DFT results

[DFT (PBEsol)] CoAgCu3 (R3m): net spin moment = 0.3 Bohr magnetons per atom
[PET-MAD-S 1.6 (machine-learned potential)] tetragonal Ba2PoTe (P4/mmm): BaPo–BaTe mixing energy (Fm-3m endmembers as reference) = -0.488 meV atom⁻¹
[DFT (r2SCAN)] tetragonal SnCuSr (P4/nmm): volumetric mass density = 5.759 g cm⁻³, mean nearest-neighbour distance = 2.875 Å, lattice parameter a = 4.638 Å, unit-cell edge length c = 7.234 Å, mean Sr-site bond distance (CN = 10) = 3.378 Å
[DFT (PBEsol)] monoclinic ZnHg2Cd2Se5 (Cm), +0.75% biaxial strain in the (001) plane: mean atomic volume = 27 Å³ per atom
[DFT (PBEsol)] tetragonal In2MgS4 (P-42m): bulk modulus B = 36 GPa
[Stillinger-Weber (force field)] monoclinic ZnCd5SeS3Te2 (Cm), -3% biaxial strain in the (010) plane: min. optical phonon freq. at Γ (imag. as negative) = 71.62 cm⁻¹
[r2SCAN+D3(BJ)] rhombohedral BiSc2AsO6 (R3m): E_form = -2.6 eV per atom
[DFT-LDA] tetragonal ordered Ba0.5Sr0.5Te (P4/mmm), +2% uniaxial strain along [001]: calculated min. direct gap = 1.562 eV
[hybrid DFT (HSE06)] tetragonal PdSr2H4 (I4/mmm): elastic tensor component C13 = 20.70 GPa, elastic tensor component C33 = 74.56 GPa, elastic tensor component C44 = 13.17 GPa, ν_VRH = 0.274, longitudinal sound velocity v_l (polycrystalline) = 3.830 km/s, v_t (polycrystal) = 2.137 km/s
[DFT (PBEsol)] tetragonal ZnPtTi (P4/nmm): ρ × λ parallel to the c axis = 14.28 10⁻¹⁶ Ω m²
[DFT (r2SCAN)] monoclinic TaNO (C2/m), +2.4% biaxial strain in the (100) plane: min. optical phonon freq. at Γ (imag. as negative) = 60.69 cm⁻¹, ε_∞ (isotropic average) = 6.783, orientationally averaged refractive index in the long-wavelength limit = 2.604
[DFT (r2SCAN)] cubic ordered Mg0.75Cd0.25Te (P-43m): min. optical phonon freq. at Γ (imag. as negative) = 46.18 cm⁻¹, average κ_L at 300 K = 7.495 W m⁻¹ K⁻¹, mean κ_lat of the monoisotopic crystal at T = 300 K = 7.726 W m⁻¹ K⁻¹
[SCAN+rVV10] LiGeNO (Pmmn) (remark: doubtful: the cell isn't fully relaxed): E_form = -1.2 eV per atom
[r2SCAN+D3(BJ)] triclinic GaHgBr4 (P-1), at 4.5 GPa: min. optical phonon freq. at Γ (imag. as negative) = 25.96 cm⁻¹
[SevenNet-0 (machine-learned potential)] tetragonal Ga2ZnZr (P4/mmm), at 1.5 GPa: mean atomic volume = 17 Å³ per atom
[PET-MAD-S 1.6+D3(BJ) (machine-learned potential)] Ga4Al4TeSe7 (P3m1), -2% uniaxial strain along [11-20]: min. optical phonon freq. at Γ (imag. as negative) = 11.98 cm⁻¹
[DFT (PBEsol)] tetragonal NbLaBa2O6 (I4/m), -0.8% uniaxial strain along [100]: calculated min. direct gap = 3.260 eV
[LDA (VWN)] Ca2La4Sn2CN (I4/mmm): electronic DOS in a window of about ±0.4 eV centered on the Fermi energy = 0.364 states/eV per atom
[hybrid DFT (HSE06)] triclinic In2LaKI5Cl (P1): E_form = -1.4 eV per atom
[r2SCAN+D3(BJ)-ATM+SOC] rhombohedral Al4InP4Sb (R3m): calculated min. direct gap = 0.953 eV
[DD-RSH-CAM] monoclinic WSeTe (Pm): calculated bandgap = 1.5 eV
[MN15] KSeO2F (P21/m): calculated min. direct gap = 7.202 eV
[DFT (PBEsol)] TeSO4 (Ima2): average electron effective mass = 0.58 m0
[hybrid DFT (HSE06)] Cu2CaSnSe3S (Cm): average electron effective mass = 0.21 m0
[BEEF-vdW] B20 RuGe (P2_13), -1% uniaxial strain along [111]: min. optical phonon freq. at Γ (imag. as negative) = 115.9 cm⁻¹
[DFT-LDA] trigonal Ga2In2As3Sb (P3m1), -0.5% biaxial strain in the (0001) plane: mean atomic volume = 26 Å³ per atom
[r2SCAN+D3(BJ)] chalcopyrite InLiTe2, +2.4% biaxial strain in the (110) plane: min. optical phonon freq. at Γ (imag. as negative) = 45.03 cm⁻¹, ε_∞ (isotropic average) = 6.442, orientationally averaged refractive index in the long-wavelength limit = 2.538
[MS2] tetragonal Al3Cu2Ta (P4/mmm): electronic DOS in a window of about ±0.2 eV centered on the Fermi energy = 0.367 states/eV per atom
[PET-OMat-S (machine-learned potential)] monoclinic Al3BN2P2 (Cm): min. optical phonon freq. at Γ (imag. as negative) = 154.5 cm⁻¹
[PET-OMat-S (machine-learned potential)] tetragonal Al2AuNb (P4/mmm), -1% biaxial strain in the (100) plane (remark: without LO-TO splitting): highest Γ-point phonon frequency = 327 cm⁻¹
[DFT (PBEsol)] tetragonal PtTa (P4/nmm): mean atomic volume = 16 Å³ per atom
[DFT (PBEsol)] InGaAlN3 (Pmm2): average electron effective mass = 0.15 m0